DFT results

We ran optB86b-vdW on Cl4 H1 In4 O6 Sc1 (P21/m, no. 11) and found that its magnetization M is 0.00 μ_B/atom.
When N1 Rh2 Y4 (Fd-3m, no. 227) is calculated with r2SCAN, the volume is 19.9 Å³ per atom.